r2SCAN ΔSCF gives an O atom (of a hydroxyl; neighbours Ga at 1.90 Å (which has 4 O), Zn at 2.07 Å (5 O), In at 2.52 Å (5 O); H at 0.972 Å; 0.97 Å from the defect) at interstitial H (charge -1; as a hydroxyl; nearest metals Ga at 2.5 Å, Zn at 2.5 Å, Ga at 2.9 Å, Zn at 2.9 Å and Zn at 3.2 Å) in low-density amorphous InGaZnO4 (4.75 g/cm³) (remark: a learned potential made the glass; metals trap two of the electrons, and in HSE06 such forms are almost never as stable as charge +1; includes a lasting rearrangement of the glass; without the cell's charged background, about 0.2 eV higher per unit of positive charge) an oxygen 1s core-level binding energy minus its mean value in the film without defects of 1.45 eV.